Calculated properties

| formula | symmetry | case | functional | remark | WF [eV] |
|---|---|---|---|---|---|
| Ni2Cu2Al3(11-20) surface | R3m, No. 160 | 5.4 Å slab | AM05 | - | 4.14 |
| Ta2Pt4Ni3 | - | (001)-oriented film, roughly 8 angstroms thick, using the ordered phase's crystallographic axes, outermost nickel atoms replaced by ruthenium | hybrid DFT (HSE06) | - | 4.40 |
| Ti3Al(10-10) surface | P63/mmc, No. 194 | 19.7 Å slab | DFT-PBEsol | - | 3.44 |
| SrLa7(100) surface | Immm, No. 71 | 9.2 Å slab | hybrid DFT (HSE06) | - | 2.78 |
| SnGe3(11-20) surface | R-3, No. 148 | 15.5 Å slab | DFT (LDA) | - | 4.51 |
| MnGaB(100) surface | Cmmm, No. 65 | 8.4 Å slab | hybrid DFT (HSE06) | - | 4.33 |
| MoCoGa(110) surface | F-43m, No. 216 | 7.9 Å slab | DFT (r2SCAN) | - | 4.46 |
| Sr3Rh4Zn2 | - | (001)-oriented film, roughly 8 angstroms thick, using the ordered phase's crystallographic axes, outermost rhodium atoms replaced by platinum | WC+SOC | - | 2.84 |
| Mn3Co5Ni2(110) surface | P4/mmm, No. 123 | 5.2 Å slab | hybrid DFT (HSE06) | not the ground state | 4.14 |
| La3Ni2Ge2(010) surface | Immm, No. 71 | 8.6 Å slab | hybrid DFT (HSE06) | - | 2.61 |
| Pt2AgZn2(101) surface | P4/mbm, No. 127 | 10.5 Å slab | DFT (r2SCAN) | - | 4.47 |
| Sr2Pt3Zn6 | P-62m | (10-10) surface, 13.3 Å film | DFT (r2SCAN) | - | 3.24 |
| Nb2MoNi(110) surface | P4/mmm, No. 123 | 4.5 Å slab | r2SCAN+rVV10 | - | 4.35 |
| Sc4Pd2CuIn(10-10) surface | R-3m, No. 166 | 5.4 Å slab | HSE12 | - | 3.41 |
| ZrIr2Si | Cmcm | (001) surface, 10.3 Å film | DFT (r2SCAN) | - | 4.41 |
| Ta3WC3(11-20) surface | R3m, No. 160 | 4.6 Å slab | vdW-DF-C09 | - | 3.85 |